First-principles data

beta-Ga2O3 [C2/m], Se on O's site, threefold (two octahedral Ga neighbors) O site, charge +2, Se relaxed off the site, no free-carrier scattering, 1e20 defects/cm³ by PBEsol (partly with r2SCAN force constants) + T-matrix and Boltzmann transport (remark: the same calculation in r2SCAN missed its lab check on dopants that give free carriers; the defect's scattering is probably a little low) -> mean phonon-defect scattering rate (1.5 THz) 31 ns⁻¹, mean phonon-defect scattering rate (2 THz) 110 ns⁻¹, mean phonon-defect scattering rate (3 THz) 120 ns⁻¹, mean phonon-defect scattering rate (4 THz) 130 ns⁻¹, mean phonon-defect scattering rate (6 THz) 140 ns⁻¹
GaSb, Co dopant on a Ga site (Co_Ga), charge state -1, 3 unpaired electrons, free-carrier scattering neglected, defect concentration 1 × 10²⁰ cm⁻³ by PBEsol (partly with r2SCAN force constants) + T-matrix and Boltzmann transport (remark: the same calculation in r2SCAN missed its lab check on dopants that give free carriers; the defect's scattering is probably a little low; leaves out scattering by the defect's spin or reorientation; the host's gap nearly or wholly closes in this functional) -> mean phonon-defect scattering rate (0.5 THz) 0.049 ns⁻¹, mean phonon-defect scattering rate (1 THz) 1.2 ns⁻¹, mean phonon-defect scattering rate (1.5 THz) 16 ns⁻¹, mean phonon-defect scattering rate (2 THz) 20 ns⁻¹, mean phonon-defect scattering rate (3 THz) 2.2 ns⁻¹
ZnO, C dopant on an O site (C_O), charge state +3, 1 unpaired electron, off-center C, resembling a vacancy-interstitial pair, phonon-carrier scattering neglected, defect concentration 1×10²⁰ cm⁻³ by HSE06 (partly with r2SCAN force constants) + T-matrix and Boltzmann transport (remark: the same calculation in r2SCAN missed its lab check on dopants that give free carriers; the defect's scattering is probably a little low; leaves out scattering by the defect's spin or reorientation; the longest shear waves are probably too slow; rough, as an atom is too loosely held to be harmonic) -> mean phonon-defect scattering rate (0.5 THz) 96 ns⁻¹, mean phonon-defect scattering rate (1 THz) 40 ns⁻¹
3C-SiC [F-43m], Co interstitial (Co_i), charge state +1, 2 unpaired electrons, free-carrier scattering neglected, defect concentration 1 × 10²⁰ cm⁻³ by HSE06 (partly with r2SCAN force constants) + T-matrix and Boltzmann transport (remark: the same calculation in r2SCAN missed its lab check on dopants that give free carriers; the defect's scattering is probably a little low; leaves out scattering by the defect's spin or reorientation; from a small supercell, whose images affect the defect strongly) -> mean phonon-defect scattering rate (2 THz) 0.57 ns⁻¹, mean phonon-defect scattering rate (3 THz) 5.4 ns⁻¹, mean phonon-defect scattering rate (4 THz) 90 ns⁻¹, mean phonon-defect scattering rate (6 THz) 180 ns⁻¹, mean phonon-defect scattering rate (8 THz) 80 ns⁻¹, mean phonon-defect scattering rate (12 THz) 92 ns⁻¹
cubic In2O3, As dopant on an O site (As_O), defect charge +3, off-center As resembling an interstitial next to a vacancy, scattering by free carriers excluded, 1e20 defects per cm³ by PBEsol (partly with r2SCAN force constants) + T-matrix and Boltzmann transport (remark: the same calculation in r2SCAN missed its lab check on dopants that give free carriers; the defect's scattering is probably a little low) -> mean phonon-defect scattering rate (0.5 THz) 0.44 ns⁻¹, mean phonon-defect scattering rate (1 THz) 13 ns⁻¹, mean phonon-defect scattering rate (1.5 THz) 160 ns⁻¹, mean phonon-defect scattering rate (2 THz) 150 ns⁻¹, mean phonon-defect scattering rate (3 THz) 170 ns⁻¹, mean phonon-defect scattering rate (4 THz) 150 ns⁻¹
wurtzite AlN [P63mc], Ta on Al's site, charge +1, 1 unpaired electron, no free-carrier scattering, 1e20 defects/cm³ by HSE06 (partly with r2SCAN force constants) + T-matrix and Boltzmann transport (remark: the same calculation in r2SCAN missed its lab check on dopants that give free carriers; the defect's scattering is probably a little low; leaves out scattering by the defect's spin or reorientation; from a small supercell, whose images affect the defect strongly; the force constants are rough) -> mean phonon-defect scattering rate (2 THz) 39 ns⁻¹, mean phonon-defect scattering rate (3 THz) 270 ns⁻¹, mean phonon-defect scattering rate (4 THz) 190 ns⁻¹, mean phonon-defect scattering rate (6 THz) 85 ns⁻¹, mean phonon-defect scattering rate (8 THz) 97 ns⁻¹, mean phonon-defect scattering rate (12 THz) 100 ns⁻¹
β-Si3N4 [P63/m], interstitial Pt, neutral, 1e20 defects/cm³ by PBEsol (partly with r2SCAN force constants) + T-matrix and Boltzmann transport (remark: the same calculation in r2SCAN missed its lab check; the change in the bonds probably reaches beyond the atoms calculated; this method makes the pure crystal's conductivity far too high) -> mean phonon-defect scattering rate (2 THz) 110 ns⁻¹, mean phonon-defect scattering rate (3 THz) 17 ns⁻¹, mean phonon-defect scattering rate (4 THz) 17 ns⁻¹, mean phonon-defect scattering rate (6 THz) 64 ns⁻¹, mean phonon-defect scattering rate (8 THz) 99 ns⁻¹, mean phonon-defect scattering rate (12 THz) 85 ns⁻¹
α-Al2O3, As dopant on an O site (As_O), neutral charge state, 1 unpaired electron, defect concentration 1 × 10²⁰ cm⁻³ by HSE06 (partly with r2SCAN force constants) + T-matrix and Boltzmann transport (remark: the same calculation in r2SCAN missed its lab check; leaves out scattering by the defect's spin or reorientation) -> mean phonon-defect scattering rate (2 THz) 3.2 ns⁻¹, mean phonon-defect scattering rate (3 THz) 60 ns⁻¹, mean phonon-defect scattering rate (4 THz) 160 ns⁻¹, mean phonon-defect scattering rate (6 THz) 250 ns⁻¹, mean phonon-defect scattering rate (8 THz) 200 ns⁻¹, mean phonon-defect scattering rate (12 THz) 220 ns⁻¹